Li2Si3O7 [No. 57] (+1.6% [100] uniaxial strain) was studied in HSE (remark: doubtful), where its hole mass (harmonic mean over directions) equals 4.115 m_e.
Within r²SCAN, BaAl4O7 [No. 15] (uniaxial ε_[001] = +3.6%, ε⊥ = 0) (remark: doubtful) is found to have a hole mass (harmonic mean over directions) of 2.093 m_e.
InGaMgO4 [R3m] (+1.6% biaxial strain in the (0001) plane) was studied in revTPSS (remark: doubtful), where its hole mass (harmonic mean over directions) equals 2.551 m_e.
In2GaAlN4 [Imm2] (+2% biaxial strain in the (001) plane) was studied in r²SCAN, where its hole mass (harmonic mean over directions) equals 0.738 m_e, its energy relative to the unstrained cell equals 5.711 meV/atom and its mean in-plane stress, positive in tension equals 3.445 GPa.
LiMgFeO3 [No. 44] (+0.75% [001] uniaxial strain) was studied in GGA-PBEsol (remark: doubtful: it relaxed to a cell whose proportions differ from the given one's by over 8%), where its hole mass (harmonic mean over directions) equals 1.546 m_e, its largest spin moment on one atom equals 3.808 μB, its energy relative to the unstrained cell equals 0.253 meV/atom and its uniaxial stress, positive in tension equals 1.546 GPa.
Within r2SCAN+D3(BJ), C6H6In2F2O4 [No. 2] (under 1 GPa) (remark: doubtful) is found to have a hole mass (harmonic mean over directions) of 1.455 m_e.
MgBeCd2Te4 [No. 156] (in the unit cell of MgBeZn2Te4) was studied in r²SCAN, where its hole mass (harmonic mean over directions) equals 0.391 m_e.
Within GGA-PBEsol, SrPb3Ti4O12 [Amm2] is found to have a hole mass (harmonic mean over directions) of 0.597 m_e.
Within PBEsol+D3, C20H10N2 [P-1] (at 3 GPa) is found to have a hole mass (harmonic mean over directions) of 2.167 m_e.
Within r²SCAN, BiAlBr6 [No. 148] (remark: doubtful) is found to have a hole mass (harmonic mean over directions) of 1.130 m_e.
Within HSE06+D3, C6H6GaIO2 [No. 2] (remark: doubtful) is found to have a hole mass (harmonic mean over directions) of 4.170 m_e.
C2H6Hg2O6Se2 [C2/c] (at 6 GPa) was studied in r2SCAN+D3(BJ), where its hole mass (harmonic mean over directions) equals 1.694 m_e.
ordered Al0.25In0.75S [No. 9] was studied in GGA-PBEsol, where its hole mass (harmonic mean over directions) equals 0.428 m_e and its energy relative to the Pm order equals -7.275 meV/atom.
Within r²SCAN, SrMgTi2N4 [No. 99] is found to have a hole mass (harmonic mean over directions) of 0.452 m_e.
Within r²SCAN, Ba3PbO4 [No. 65] is found to have a hole mass (harmonic mean over directions) of 0.734 m_e.
Within optB86b-vdW, tetragonal CHN (under 2 GPa) (remark: doubtful) is found to have a hole mass (harmonic mean over directions) of 2.166 m_e.